Calculated properties

Crystal & Symmetry & Method & Remark & Result \\
\hline
SrBaMgPAs & No. 36 & r²SCAN+D3(BJ) & - & hole effective mass (harmonic mean over directions) 0.520 m0; Γ-point frequency of the computational cell's topmost phonon branch 296.2 cm⁻¹ \\
AgGaP$_2$Se$_4$S$_2$ & No. 5 & LDA & doubtful & hole effective mass (harmonic mean over directions) 0.547 m0 \\